First-principles data

DFT-r2SCAN run on AgSnAsTe3 (space group P21/m) finished: lattice constant a = 8.851 Å, lattice constant b = 4.168 Å, lattice constant c = 9.800 Å, β of the conventional cell = 101.1 °
DFT-r2SCAN run on ordered PbS0.4Se0.4Te0.2 (space group #8), Sb_Pb (next to 3 S and 3 Se), sublattice concentration 1/15 finished: lattice constant a = 7.636 Å, lattice constant b = 4.379 Å, lattice constant c = 17.70 Å, mean distance from the doped site to its 6 nearest neighbours = 2.909 Å, change in volume per atom = -0.019 %
DFT-r2SCAN run on ZnSr2S3 (space group #62), Bi_Zn, sublattice concentration 1/8 finished: lattice constant a = 8.485 Å, lattice constant b = 4.128 Å, lattice constant c = 16.64 Å, mean distance from the doped site to its 4 nearest neighbours = 2.734 Å, change in volume per atom = 2.671 %
DFT-r2SCAN run on Co5Ta (space group #65) finished: lattice constant a = 3.563 Å, lattice constant b = 10.99 Å, lattice constant c = 3.572 Å
DFT-PBEsol run on fcc iridium (space group #225) finished: lattice constant a = 3.830 Å; vs measured: a = 3.8 Å (fcc, X-ray diffraction)
DFT-r2SCAN run on Ga3Ag3Mg (space group #148) finished: lattice constant a = 7.705 Å, lattice constant c = 15.61 Å, density = 6.915 g/cm³, mean distance to the nearest neighbour = 2.581 Å, shortest distance between two atoms = 2.553 Å
DFT-r2SCAN run on CoNiGe4 (space group Fmmm) finished: lattice constant a = 8.134 Å, lattice constant b = 8.134 Å, lattice constant c = 10.20 Å
DFT-r2SCAN run on Ga2Ni5Pt (space group #139) finished: lattice constant a = 5.106 Å, lattice constant c = 7.282 Å
DFT-r2SCAN run on ordered Mg0.25Hg0.75Se0.5Te0.5 (space group #35) finished: lattice constant a = 8.964 Å, lattice constant b = 8.979 Å, lattice constant c = 6.307 Å
DFT-HSE06 run on magnesium metasilicate ilmenite, Be_Si, sublattice concentration 1/14 finished: lattice constant a = 4.730 Å, lattice constant c = 13.59 Å, mean distance from the doped site to its 6 nearest neighbours = 2.069 Å, change in volume per atom = 0.450 %
DFT-r2SCAN run on BaCuSi (space group P213) finished: lattice constant a = 6.617 Å, density = 5.250 g/cm³, mean distance to the nearest neighbour = 2.627 Å, shortest distance between two atoms = 2.372 Å
DFT-r2SCAN run on cabriite (SnCuPd2), Au_Pd (site 3 of 5), x_Au = 6.25% finished: lattice constant a = 3.975 Å, lattice constant b = 7.841 Å, lattice constant c = 7.960 Å, mean distance from the doped site to its 12 nearest neighbours = 2.847 Å, change in volume per atom = 0.689 %